Computed values

YFeGa2 (Cmmm) was studied in r2SCAN+SOC, where its magnetic anisotropy constant K equals 0.068 MJ/m³ and its MAE equals 0.032 meV per magnetic atom.
Within r2SCAN+SOC, Fe$_2$RhPd (P4/mmm) is found to have a magnetic anisotropy constant K of -0.34 MJ/m³ and a MAE of -0.058 meV per magnetic atom.